{"compound": "hexagonal Se2TaTe2W", "space_group": "#187", "system": "-3% uniaxial strain along [1-100], other dimensions held", "method": "rev-vdW-DF2", "density of states within about 0.2 eV of the Fermi level [states/eV per atom]": 0.550, "energy relative to the unstrained cell [meV/atom]": 9.887, "uniaxial stress, positive in tension [GPa]": -4.339}
{"compound": "orthorhombic ErFeSi", "space_group": "#62", "method": "PBE", "formation energy [eV per atom]": -0.59}
{"compound": "orthorhombic AsGa2P", "space_group": "#31", "system": "+1.6% uniaxial strain along [010]", "method": "PET-MAD-S 1.6 (machine-learned potential)", "volume [Å³ per atom]": 21.7}
{"compound": "trigonal C5Ge2Si3", "space_group": "#156", "method": "GW (G₀W₀@PBE)", "calculated smallest direct gap [eV]": 4.116}
{"compound": "monoclinic HfO4Zr", "space_group": "#7", "system": "-2.4% biaxial strain in the (001) plane", "method": "PBEsol", "volume [Å³ per atom]": 10.8}
{"compound": "w-BN", "space_group": "#186", "system": "+0.8% biaxial strain in the (10-10) plane", "measured": "unstrained BN (hexagonal, P63/mmc): band gap = 5.96 eV (quasi-direct)", "method": "GW (G₀W₀@PBE)", "calculated band gap [eV]": 6.75}
{"compound": "RuCoNi2", "space_group": "F-43m", "system": "on the lattice of MnCoNi2", "method": "PBEsol", "mean Fermi velocity [10⁵ m/s]": 1.588, "spin polarisation near the Fermi level [%]": 6.99, "largest spin moment on one atom [μB]": 1.569}
{"compound": "Ga4Br7", "space_group": "R-3m", "system": "+1.5% biaxial strain in the (0001) plane, other dimensions held", "method": "r2SCAN", "electron effective mass [electron masses]": 0.63}
{"compound": "trigonal HfN2Zr", "space_group": "#164", "method": "SCAN", "density of states within about 0.2 eV of the Fermi level [states/eV per atom]": 0.325, "mean Fermi velocity [10⁵ m/s]": 4.317}
{"compound": "SnSSe", "system": "sheet", "method": "HSE06", "calculated band gap [eV]": 0.81}
{"compound": "Sr2ZrMnO6", "space_group": "P4/mmm", "method": "SCAN", "remark": "not the ground state; doubtful: it includes the strain energy of another functional's geometry", "formation energy [eV per atom]": -3.11}
{"compound": "trigonal CaO3Zr", "space_group": "#156", "system": "+2% biaxial strain in the (0001) plane", "method": "SevenNet-l3i5+D3(BJ) (machine-learned potential)", "lowest optical phonon at the zone centre (negative if imaginary) [cm⁻¹]": 158.9}